Computed values

Crystal, System, Functional, Remark, Work function of the uncoated surface [eV]
bare Cu(111), "ordered monolayer of the thiol C11H25NS (R-SH → RS* + ½ H2, R = 11-aminoundecyl), 5.21 molecules per nm², 2 per cell", optB88-vdW on rev-vdW-DF2 geometries, not checked against measurements; noisy by about 0.05 eV, 5.09